Task: estimate the BEEF-vdW result for SnZrS2Te2 in P-3m1, No. 164.
Answer: R(589 nm) 38.83 %, n(589 nm) 3.395, k at 589 nm 1.698, n(193 nm) 1.025 and k at 193 nm 2.259

Q: What does rev-vdW-DF2 give for TaMoS4 in P-6m2, No. 187?
A: The R(589 nm) is 35.01 %, the n(589 nm) is 3.803, the k at 589 nm is 0.581, the n(193 nm) is 2.050 and the k at 193 nm is 2.301.